When cubic uranium trisilicide (Pm-3m, no. 221) is calculated with optB86b-vdW, the net magnetization is 0.00 μ_B/atom.
When Magnéli phase V5O9 is calculated with PBEsol, the net magnetization is 0.50 μ_B/atom.
We ran AM05 on MnPt (P4/mmm) (remark: in its own antiferromagnetic order) and found that its net magnetization is 0.00 μ_B/atom.
When CeVO4 (I41/amd) is calculated with r2SCANh (remark: in its own antiferromagnetic order), the net magnetization is 0.00 μ_B/atom.
We ran HSE06+D3 on rhombohedral LaIr3 (R-3m, no. 166) and found that its net magnetization is 0.00 μ_B/atom.
When hexagonal Mn2Mo3O8 (P63mc, no. 186) is calculated with PBE+U (remark: it relaxed far from the starting structure; in its own antiferromagnetic order), the net magnetization is 0.00 μ_B/atom.
We ran AM05 on kosmochlor (NaCrSi2O6) and found that its net magnetization is 0.30 μ_B/atom.
When CdI2-type cobalt bromide is calculated with B3LYP (remark: it relaxed far from the starting structure), the net magnetization is 1.00 μ_B/atom.
We ran r2SCANh on CdCl2-type nickel(II) chloride (R-3m, no. 166) (remark: in its own antiferromagnetic order) and found that its net magnetization is 0.00 μ_B/atom.
When almandine (Fe3Al2Si3O12) is calculated with HSEsol, the net magnetization is 0.20 μ_B/atom.
We ran rev-vdW-DF2 on coulsonite (FeV2O4) and found that its net magnetization is 0.00 μ_B/atom. When it is measured, the saturation moment per atom is 0.151 μB (spinel).
We ran BEEF-vdW on β1-trinickel silicide and found that its net magnetization is 0.00 μ_B/atom.